Simulation summary

BaSrIrTaO6 (F-43m, #216), (111) surface by r²SCAN → surface energy γ 1.6 J/m^2
La2NpO6 (Fddd, #70) by r²SCAN → formation energy from the elements -3.5 eV atom⁻¹
Zr31RuO64 (P-42m, #111) by r²SCAN → magnetization M 0.0 μ_B/atom
Cs3Bi7O9Te3 (P63cm, #185) by a fit to the RPA's screening (on r²SCAN's bands) → inverse screening length μ 1.09 Å⁻¹
Ni3GeV4O16 (P-1, #2) by r²SCAN+U (remark: the magnetic order is undecided) → max. atomic moment 1.68 μ_B, saturation magnetisation μ_0M_s 0.17 T, energy gain of the FM state over the most stable alternative spin configuration -1 meV per magnetic atom
LiCaAlN2 (P21/c) by HSE → computed smallest valence-to-conduction band separation at the same k-point 4.04 eV
Sc2SeS2 (Immm) by HSE → computed electronic band gap 2.1 eV
Ga4Sb3As (P3m1, #156) by r²SCAN+rVV10 → theoretical density 5.53 g/cm^3, ΔE vs. competing phases 40 meV/atom, cohesive energy (E_coh) 3.16 eV atom⁻¹, D(E_F) 0.03 per eV per atom
BiFe(BO3)2 (R-3, #148) by r²SCAN+U → formation energy from the elements -2.1 eV atom⁻¹
TaGa2 (Cmcm, #63) by r²SCAN → V/N 16 Å3/atom
Ti3VO6 (R-3, #148), neutral Vac_O defect by r²SCAN → change in total cell magnetization due to one vacancy 0.00 μ_B
W5Pt2 (I4/mmm, #139), (001) surface by r²SCAN → workfunction 5.3 eV
Zn20BeS20 (P1, #1) by r²SCAN → shear modulus μ 33 GPa, Young modulus 86 GPa
MgHgZn2Se4 (I-42m, #121) by DD-r²SCANH with spin-orbit coupling → energy by which the lowest direct gap exceeds the band gap with the DD-r2SCANH functional 0.00 eV
Zn2Ge3O8 (P4332, #212), V_O defect by the study of a defect (r²SCAN, against HSE06's band edges) → defect formation energy at mid-gap under the most favorable growth conditions 0.89 eV
Na4Al3Ge3O12(NO2) (Cc, #9), no spin by r²SCAN → formation energy from the elements -2.2 eV atom⁻¹